Calculated properties

r2SCAN predicts that Al<sub>7</sub>C<sub>3</sub>N<sub>3</sub> (space group P6<sub>3</sub>mc) has a highest phonon frequency of 905 cm-1, a mean phonon frequency of 490 cm-1, a Debye temperature of the mean phonon frequency of 939 K, a widest phonon gap of 0 cm-1, a zero point energy of 91.1 meV/atom and an isochoric specific heat at 298 K of 0.779 J/(g K).

r2SCAN predicts that AgInW<sub>2</sub>O<sub>8</sub> (space group P2/c) has a highest phonon frequency of 947 cm-1, a mean phonon frequency of 363 cm-1, a Debye temperature of the mean phonon frequency of 696 K, a widest phonon gap of 83 cm-1, a zero point energy of 67.4 meV/atom and an isochoric specific heat at 298 K of 0.315 J/(g K).

r2SCAN gives TiRhSn (space group Cm) a highest phonon frequency of 287 cm-1, a highest longitudinal phonon frequency at gamma of 280 cm-1, a mean phonon frequency of 176 cm-1, a Debye temperature of the mean phonon frequency of 338 K, a widest phonon gap of 0 cm-1 and a zero point energy of 32.7 meV/atom.

r2SCAN predicts that LiIrF6 (space group R-3) has a highest phonon frequency of 695 cm-1, a mean phonon frequency of 301 cm-1, a Debye temperature of the mean phonon frequency of 577 K, a widest phonon gap of 125 cm-1, a zero point energy of 56.0 meV/atom and an isochoric specific heat at 298 K of 0.519 J/(g K).

r2SCAN gives G-phase Zr<sub>6</sub>Co<sub>7</sub>Al<sub>16</sub> a highest phonon frequency of 402 cm-1, a mean phonon frequency of 245 cm-1, a Debye temperature of the mean phonon frequency of 471 K, a widest phonon gap of 23 cm-1, a zero point energy of 45.6 meV/atom and an isochoric specific heat at 298 K of 0.458 J/(g K).

r2SCAN gives ordered Mg<sub>0.75</sub>Cd<sub>0.25</sub>O (space group Pmmm) a highest phonon frequency of 667 cm-1, a highest longitudinal phonon frequency at gamma of 667 cm-1, a mean phonon frequency of 335 cm-1, a Debye temperature of the mean phonon frequency of 643 K, a widest phonon gap of 0 cm-1 and a zero point energy of 62.4 meV/atom.

r2SCAN gives Li<sub>2</sub>MnSnS<sub>4</sub> (space group Pna2<sub>1</sub>) a highest phonon frequency of 413 cm-1, a highest longitudinal phonon frequency at gamma of 412 cm-1, a mean phonon frequency of 234 cm-1, a Debye temperature of the mean phonon frequency of 449 K, a widest phonon gap of 23 cm-1 and a zero point energy of 43.5 meV/atom.

r2SCAN+U gives BaFeIrO<sub>6</sub> (space group P312) (remark: may be too low, without LO-TO splitting) a highest phonon frequency of 710 cm-1.

r2SCAN gives Gd<sub>2</sub>ZrO<sub>5</sub> (space group Cmcm) a highest phonon frequency of 741 cm-1, a highest longitudinal phonon frequency at gamma of 741 cm-1, a mean phonon frequency of 314 cm-1, a Debye temperature of the mean phonon frequency of 603 K, a widest phonon gap of 0 cm-1 and a zero point energy of 58.5 meV/atom.

r2SCAN gives La<sub>3</sub>O<sub>4</sub>Br (space group Cmcm) a highest phonon frequency of 569 cm-1, a highest longitudinal phonon frequency at gamma of 538 cm-1, a mean phonon frequency of 235 cm-1, a Debye temperature of the mean phonon frequency of 451 K, a widest phonon gap of 17 cm-1 and a zero point energy of 43.8 meV/atom.

r2SCAN gives BaCaGe (space group P4/nmm) (remark: may be too low, without LO-TO splitting) a highest phonon frequency of 234 cm-1.

r2SCAN predicts that PdV<sub>2</sub>O<sub>6</sub> (space group C2/c) has a highest phonon frequency of 990 cm-1, a highest longitudinal phonon frequency at gamma of 986 cm-1, a mean phonon frequency of 398 cm-1, a Debye temperature of the mean phonon frequency of 763 K, a widest phonon gap of 53 cm-1 and a zero point energy of 74.0 meV/atom.

r2SCAN+rVV10 predicts that HgAsP (space group R3m) has a highest phonon frequency of 428 cm-1, a mean phonon frequency of 157 cm-1, a Debye temperature of the mean phonon frequency of 302 K, a widest phonon gap of 142 cm-1, a zero point energy of 29.3 meV/atom and an isochoric specific heat at 298 K of 0.226 J/(g K).

r2SCAN gives NiAlS<sub>2</sub> (space group I2<sub>1</sub>2<sub>1</sub>2<sub>1</sub>) (remark: may be too low, without LO-TO splitting) a highest phonon frequency of 470 cm-1.

r2SCAN gives K<sub>2</sub>Al<sub>2</sub>Sb<sub>2</sub>O<sub>7</sub> (space group P-3m1) a highest phonon frequency of 1021 cm-1, a highest longitudinal phonon frequency at gamma of 1021 cm-1, a mean phonon frequency of 356 cm-1, a Debye temperature of the mean phonon frequency of 683 K, a widest phonon gap of 140 cm-1 and a zero point energy of 66.2 meV/atom.

r2SCAN predicts that ScNi<sub>5</sub> (space group P6/mmm) has a highest phonon frequency of 393 cm-1, a mean phonon frequency of 198 cm-1, a Debye temperature of the mean phonon frequency of 380 K, a widest phonon gap of 0 cm-1, a zero point energy of 36.8 meV/atom and an isochoric specific heat at 298 K of 0.406 J/(g K).

r2SCAN gives CaMg<sub>6</sub>ZnO<sub>8</sub> (space group P4/mmm) a highest phonon frequency of 718 cm-1, a highest longitudinal phonon frequency at gamma of 716 cm-1, a mean phonon frequency of 356 cm-1, a Debye temperature of the mean phonon frequency of 683 K, a widest phonon gap of 18 cm-1 and a zero point energy of 66.3 meV/atom.

r2SCAN predicts that Cu3SbF12 (space group Im-3m) (remark: has imaginary modes; may be too low, without LO-TO splitting) has a highest phonon frequency of 698 cm-1.

r2SCAN predicts that Mg<sub>2</sub>CrN<sub>3</sub> (space group Cmc2<sub>1</sub>) (remark: may be too low, without LO-TO splitting) has a highest phonon frequency of 905 cm-1.

r2SCAN+rVV10 gives CdGaSbTe (space group R3m) a highest phonon frequency of 219 cm-1, a highest longitudinal phonon frequency at gamma of 219 cm-1, a mean phonon frequency of 123 cm-1, a Debye temperature of the mean phonon frequency of 236 K, a widest phonon gap of 7 cm-1 and a zero point energy of 22.8 meV/atom.

r2SCAN+rVV10 gives Pr<sub>3</sub>Au<sub>3</sub>Sb<sub>4</sub> (space group I-43d) a highest phonon frequency of 161 cm-1, a mean phonon frequency of 104 cm-1, a Debye temperature of the mean phonon frequency of 200 K, a widest phonon gap of 6 cm-1, a zero point energy of 19.4 meV/atom and an isochoric specific heat at 298 K of 0.162 J/(g K).

r2SCAN+U+rVV10 predicts that FeF<sub>4</sub> (space group P2<sub>1</sub>/c) has a highest phonon frequency of 827 cm-1, a highest longitudinal phonon frequency at gamma of 820 cm-1, a mean phonon frequency of 316 cm-1, a Debye temperature of the mean phonon frequency of 606 K, a widest phonon gap of 127 cm-1 and a zero point energy of 58.8 meV/atom.

r2SCAN+rVV10 predicts that NbBr4 (space group C2/m) has a highest phonon frequency of 323 cm-1, a highest longitudinal phonon frequency at gamma of 323 cm-1, a mean phonon frequency of 136 cm-1, a Debye temperature of the mean phonon frequency of 261 K, a widest phonon gap of 9 cm-1 and a zero point energy of 25.3 meV/atom.

r2SCAN gives KMn(SeO<sub>4</sub>)<sub>2</sub> (space group P-1) a highest phonon frequency of 968 cm-1, a highest longitudinal phonon frequency at gamma of 968 cm-1, a mean phonon frequency of 381 cm-1, a Debye temperature of the mean phonon frequency of 731 K, a widest phonon gap of 175 cm-1 and a zero point energy of 70.9 meV/atom.